Simulation summary

Compound & Symmetry & System & Theory & Remark & Result \\
\hline
beta-Ga2O3 & C2/m, monoclinic & Ni_i & DD-RSH-CAM & a lower state may be missing; the carriers may be the host's own; a charge may not be stable; a further charge may be stable; this method missed its lab check & upper limit of the stable charge-state range 4 e \\
amorphous SiBCN with 8 at.% H (Si28B24N54C8H10 model) & - & one Ar atom, lowest-energy interstitial site of one cell, centre 2.57 Å from the nearest pristine host atom, shortest contact with the host Ar···H 2.59 Å & PBE0-D3(BJ) on r2SCAN+rVV10 geometries & not checked against measurements; the glass is a bond-switching model & dissolution energy (referenced to the free gas, negative if favorable) -0.11 eV \\
monoclinic (P21/c) ZrO2 with N on 3.12% of the anion sites and compensating vacancies on 1.56% of the O sites & - & stress-free, Zr32O61N2 cell & r2SCAN+rVV10 & not checked against measurements & tr(ε∞)/3 4.96 \\
amorphous phase of In-Ga-Zn-O with 1:1:4 cation stoichiometry & - & H atom (neighbours Zn at 1.63 Å (which has 3 O), Ga at 1.83 Å (4 O); nearest O at 2.42 and 2.43 Å) at an O vacancy holding one H (charge 0; as H on metal; the missing O was bonded to 2 Ga and 2 Zn; nearest metals Zn at 1.4 Å, Ga at 1.9 Å, Ga at 2.3 Å, Zn at 2.6 Å and Zn at 3.0 Å) & HSE06 on r2SCAN geometries & a learned potential made the glass; this form is never the stable one in HSE06 & s-orbital spin population in the atom's PAW sphere 0.030 electrons \\
wet-etch step in which aqueous NH2O⁻ breaks the Si-Ge bond of the SiGe cluster model Si(GeH3)(OH)2-GeH3 & - & with 3 extra explicit water molecules and 1 M etchant, via an associative route & ωB97M-V/SMD//B3LYP-D4 & this method missed its lab check & electronic energy of the post-reaction complex with respect to the separated reactants -162.9 kJ mol⁻¹ \\
gas-phase dissociation Y(SMe)3⁻ → Y(SMe)2⁻ (rearranged) + SMe & - & - & ωB97M-V//ωB97X-D3(BJ) & not checked against measurements & fragmentation energy at 0 K 3.69 eV \\
a-InGaZnO4 obtained at a quenching rate of 3 K ps⁻¹ & - & 9 O atoms (those within 4 Å of the defect) at interstitial H (charge -1; as H on metal; nearest metals Ga at 1.6 Å, In at 2.1 Å, Zn at 2.6 Å, Zn at 3.2 Å and Zn at 3.3 Å) & DFT (r2SCAN) & not checked against measurements; a learned potential made the glass; usually not the lowest form at this charge; includes a lasting rearrangement of the glass; without the cell's charged background, about 0.2 eV higher per unit of positive charge & initial-state contribution to the mean oxygen 1s binding-energy shift from the same atoms in the absence of the defect 0.15 eV \\
a 5-atom Cu cluster on monolayer MoTe2 & - & lowest form found, unreacted with the surface & DFT (PBEsol) & the same calculation in r2SCAN+rVV10 missed its lab check; the program warned about an electronic state & −E_form per atom of the adsorbed cluster, relative to isolated adatoms (positive = stable) 0.76 eV; ΔE for detaching one adatom to infinite separation on the surface 1.17 eV; E_form per atom (vs. bulk metal) 1.57 eV; average energy per atom needed to remove all atoms of the cluster from the surface to vacuum as free atoms 2.51 eV; binding energy relative to separate adsorbed clusters of 3 and 2 atoms (positive if bound) 1.54 eV \\